Simulation summary

According to PBEsol, PtZrSi2 (Pmn2_1) (biaxially strained by -1.2% in the (001) plane) has a mean density of states in a window of roughly ±0.2 eV centred on EF of 0.300 states/eV per atom, an E_strain of 4.194 meV/atom and an average in-plane normal stress (+ tensile, − compressive) of -3.542 GPa.
According to r2SCAN+rVV10, PtWSe2Te2 (P2/m) has a mean density of states in a window of roughly ±0.2 eV centred on EF of 0.558 states/eV per atom.